Computed values

CoNi7Si8 (space group P-1, #2), (20-1) facet, without spin polarization; r2SCAN; surface energy 2.1 J/m²
CdIn4Sb4S (space group R3m, #160), (11-23) facet; r2SCAN+rVV10; surface energy 0.6 J/m²
CaTi(BO3)2 (space group R-3, #148), (10-14) facet; r2SCAN; surface energy 0.8 J/m²
PbSi23Se48 (space group C2, #5), (010) facet; r2SCAN+rVV10; surface energy 0.1 J/m²
CdGa2Se2S2 (space group C2, #5), (11-1) facet; r2SCAN; surface energy 0.5 J/m²
Heusler Ni2HfAl (space group Fm-3m), (110) surface, no spin; PBEsol; surface energy 2.0 J/m²
Ag2MgSiS4 (space group Pc, #7), (011) facet; r2SCAN+rVV10 (remark: perhaps lowered by a distortion); surface energy 0.5 J/m²
Pd3Sn2Sb (space group Cmcm, #63), (100) facet; RPBE; surface energy 0.7 J/m²